According to B3LYP-D4/C-PCM, the first transition state in the aqueous oxidation of the Ge-Si bond of Ge(SiH3)(OH)2-SiH3 (a cluster model of SiGe) by H2O2 (2 further explicit waters, etchant at 1 mol/L, multistep oxidation; at this point: Si-O forms and 2 H transfers) has a Ge(central)–Si(leaving) bond length of 2.419 Å and an imaginary-mode frequency νi (magnitude) of 424 1/cm.

According to B3LYP-D4/C-PCM, Ge(SiH3)2(OH)–SiH3 in aqueous solution (prior to attack on the bond marked by the dash) has a Ge(central)–Si(leaving) bond length of 2.404 Å.